Calculated properties

With r2SCAN, we obtain for LuNaAs2O6 in #146 a formation energy from the elements of -1.97 eV per atom.

Calculations on ordered Al0.5In0.5S in #166 with HSE06 yield a frequency of the lowest Γ-point optical mode (negative values denote imaginary frequencies) of -43.33 1/cm.